Computed values

crystal & space group & system & functional & remark & result \\
\hline
Li2CN2 & I4/mmm & V on Li's site, in the growth that favours it most & r2SCAN with HSE06 band edges & - & formation energy with Fermi level in mid gap 3.66 eV \\
(001) ordered Ba$_{0.75}$Sr$_{0.25}$S surface & P4/mmm, tetragonal & outermost layer SrS, subsurface BaS and, on the other side, outermost layer BaS, subsurface BaS and BaS & r2SCAN+rVV10 & - & mean surface energy 0.53 J/m²; filled surface states above valence top 0.17 eV; mean tensile surface stress averaged over directions 0.8 N/m \\
Ag$_{2}$CdSiSe$_{2}$S$_{2}$ & C2, monoclinic & Cd monovacancy, in the growth limit that most favours this defect & r2SCAN with HSE06 band edges & - & formation energy with Fermi level at valence band top (charge +2) 1.67 eV; formation energy with Fermi level at valence band top (charge +1) 1.61 eV; formation energy with Fermi level at valence band top (charge 0) 1.49 eV; formation energy with Fermi level at valence band top (charge -1) 2.13 eV; formation energy with Fermi level at valence band top (charge -2) 2.53 eV \\
PdSe$_{2}$O$_{5}$ & C2/c, monoclinic & interstitial Cu & r2SCAN+rVV10 with HSE06 band edges & further charges may be stable & unpaired electrons (charge +1) 0.00; unpaired electrons (charge 0) 1 \\
Sn$_{3}$TeSe$_{8}$ & R-3m, rhombohedral & - & r2SCAN+rVV10 & - & layer ionisation energy 5.76 eV; layer electron affinity 5.19 eV; layer thickness between outermost nuclei 3.22 Å; layer strain when freed -0.2 %; layer spacing in the crystal 6.30 Å; shortest contact between layers 3.76 Å \\
ZnO (zinc monoxide) & - & interstitial vanadium diffusion, charge state +2, unpaired electrons: 3 & HSE06 hybrid DFT & In r2SCAN a form with the displaced host atom further from the guest, or the host further rearranged, lies up to 0.2 eV below the lowest compact form; At the lowest form or the saddle a carrier is only weakly bound, and spreads over much of the supercell & migration barrier (within the (0 0 1) plane) 1.11 eV \\
(110) MgMnGa$_{4}$Se$_{8}$ surface & P-4, tetragonal & outermost layer half a layer of Ga$_{2}$Se$_{4}$, subsurface MgMnGa$_{2}$Se$_{4}$, from the bulk band edges & HSE06 hybrid DFT & - & ionization potential 7.1 eV \\
tetradymite-type Sb$_{2}$Te$_{2}$Se & - & Se monovacancy, in the growth limit that most favours this defect & r2SCAN+rVV10 with HSE06 band edges & - & formation energy with Fermi level at valence band top (charge +2) 0.83 eV; formation energy with Fermi level at valence band top (charge 0) 1.44 eV \\
(11-20) wurtzite cadmium(II) selenide surface & P6$_{3}$mc, hexagonal & outermost layer CdSe, subsurface CdSe & r2SCAN+rVV10 & - & surface energy 0.4 J/m² \\
SrCaGa2N2 & P4mm & (100) surface, ending in half a plane of CaGaN over SrGaN & r2SCAN meta-GGA & - & work function 3.6 eV \\
CaFe$_{2}$Ti$_{2}$(PO$_{4}$)$_{6}$ & R3, rhombohedral & - & r2SCAN meta-GGA & - & nearest neighbours (P–O) 1.51 Å; nearest neighbours (Fe–O) 1.85 Å; nearest neighbours (Ti–O) 1.87 Å; nearest neighbours (Ca–O) 2.37 Å \\
RhSnS & P21/c & N on S's site & r2SCAN with HSE06 band edges & - & transition level above valence band (+1/0) 0.02 eV; transition level below conduction band (+1/0) 0.54 eV; transition level above valence band (0/-1) 0.14 eV; transition level below conduction band (0/-1) 0.42 eV \\